compound  case  theory  remark  reaction energy, E(products) − E(reactants) [eV]  ΔE to the best-site product found [eV]
bare Ru(0001) surface  reaction ZnEt* → Zn* + Et* (further dissociation; following ZnEt2 → ZnEt* + Et*; the grafted Zn is bonded to three Ru of the surface), 1.01 nm² surface cell  r2SCAN+rVV10  not checked against measurements  -0.11  -0.26